Calculated properties

polar orthorhombic (Pca21) Hf0.5Zr0.5O2 with Co on 9.38% of the cation sites and compensating vacancies on 4.69% of the O sites, stress-free, one quasi-random Zr15Hf14Co3O61 cell, single domain, axis 1 the long one and 3 along the polarization as counted from fluorite; HSE (remark: not checked against measurements); C44 65 GPa; C55 58 GPa; C66 87 GPa
Hf0.5Zr0.5O2, polar orthorhombic Pca21 structure, O sublattice 6.25% vacant with no charge compensation, cell and ions relaxed to zero stress, single Hf16Zr16O60 SQS cell, single-domain state, 1 along the long axis, 3 along P measured from the fluorite phase; r²SCAN (remark: not checked against measurements); C44 90 GPa; C55 89 GPa; C66 129 GPa
Pca2₁ ZrO2 with 6.25% Sb on cation sites, compensated by vacancies on 1.56% of O sites, cell and ions relaxed to zero stress, single Zr30Sb2O63 SQS cell, single-domain state, 1 along the long axis, 3 along P measured from the fluorite phase; r2SCAN+rVV10 (remark: not checked against measurements); C44 83 GPa; C55 83 GPa; C66 112 GPa
gadolinium- and gallium-doped Pca2_1 ZrO2 with the two dopants on 6.25% and 6.25% of the cation sites respectively and 3.12% of the O sites vacant for charge compensation, cell and ions relaxed to zero stress, single Zr28Gd2Ga2O62 SQS cell, single-domain state, 1 along the long axis, 3 along P measured from the fluorite phase; r2SCAN+rVV10 (remark: not checked against measurements); C44 65 GPa; C55 39 GPa; C66 69 GPa
polar orthorhombic (Pca21) Hf0.5Zr0.5O2 with Lu on 12.5% of the cation sites and Ta on 12.5% of the cation sites, stress-free, one quasi-random Hf12Zr12Lu4Ta4O64 cell, single domain, axis 1 the long one and 3 along the polarization as counted from fluorite; LDA (remark: not checked against measurements); C44 89 GPa; C55 94 GPa; C66 134 GPa
polar o-Hf0.5Zr0.5O2 co-doped on the cation sublattice with Lu (6.25%) and Ta (6.25%), cell and ions relaxed to zero stress, single Hf14Zr14Lu2Ta2O64 SQS cell, single-domain state, 1 along the long axis, 3 along P measured from the fluorite phase; r²SCAN (remark: not checked against measurements); C44 90 GPa; C55 86 GPa; C66 126 GPa
polar o-HfO2 with 6.25% of the cations replaced by Ti, (001)-oriented film, ε = +2% (biaxial), one Hf30Ti2O64 special quasirandom structure, monodomain, x1 along the long cell axis, x3 along P referenced to fluorite; r²SCAN (remark: not checked against measurements); C44 86 GPa; C55 46 GPa; C66 98 GPa
Pca2₁ Hf0.5Zr0.5O2 with 3.12% Mg on cation sites, compensated by vacancies on 1.56% of O sites, (111)-oriented film, ε = +3% (biaxial), one Zr16Hf15MgO63 special quasirandom structure, monodomain, x1 along the long cell axis, x3 along P referenced to fluorite; r²SCAN (remark: not checked against measurements); C44 67 GPa; C55 26 GPa; C66 78 GPa